Computed values

According to HSE, a silicon atom occupying an aluminum lattice site adjacent to a carbon atom occupying a nitrogen lattice site in AlN (charge +1, spin 1/2, about Cs symmetry, nucleus: Al with 4 N at 1.88 to 1.93 Å, 4.81 Å from the atom with the most spin) has a quadrupole coupling eQVzz/h of ²⁷Al of 4.47 MHz, a field-gradient asymmetry η of 0.13, a net spin on the atom (in its Voronoi cell) of 0.005 electrons, a net p spin on the atom (in its PAW sphere) of 0.003 electrons and a net d spin on the atom (in its PAW sphere) of 0.001 electrons.
At the HSE level, interstitial Ag in α-Al2O3 in R-3c (charge +2, spin 1/2, about Ci symmetry, nucleus: Al with 6 O at 1.80 to 2.10 Å, 2.87 Å from the atom with the most spin, mean of 2 alike) shows a quadrupole coupling eQVzz/h of ²⁷Al of -2.62 MHz, a field-gradient asymmetry η of 0.83, a net spin on the atom (in its Voronoi cell) of -0.003 electrons, a net p spin on the atom (in its PAW sphere) of -0.001 electrons and a net d spin on the atom (in its PAW sphere) of -0.001 electrons.